{"formula": "BaAg2AlS4", "sg": "I222, no. 23", "xc": "vdW-DF-C09", "electronic density of states near the Fermi level (within about 0.2 eV) [states/eV per atom]": 0.358}
{"formula": "CaTeF6", "sg": "Fm-3m, no. 225", "xc": "DFT (PBEsol)", "static εr": 6.2}
{"formula": "Sc2SSe2", "sg": "Immm", "xc": "PET-MAD-S 1.6+D3(BJ) (machine-learned potential)", "ΔHf [eV/atom]": -2.07}
{"formula": "Ga4NAs2P", "sg": "P3m1, no. 156", "xc": "r2SCAN meta-GGA", "remark": "without LO-TO splitting", "ω_max(Γ) [1/cm]": 592}
{"formula": "Cd2Mg5S7", "sg": "R3m", "xc": "optB86b-vdW", "remark": "doubtful: it includes the strain energy of another functional's geometry", "ΔHf [eV/atom]": -1.32}
{"formula": "CaBe2P2", "sg": "P-3m1", "case": "on the lattice of SrBe2P2", "xc": "HSEsol", "theoretical Eg^dir [eV]": 1.895}
{"formula": "magnesium acetylide (MgC2)", "sg": "C2/m, no. 12", "xc": "HSE06 hybrid DFT", "average volume per atom [Å³ per atom]": 12.1}
{"formula": "Cu3Hg2In3Te8", "sg": "P-4, no. 81", "xc": "r2SCAN meta-GGA", "remark": "without LO-TO splitting", "ω_max(Γ) [1/cm]": 169}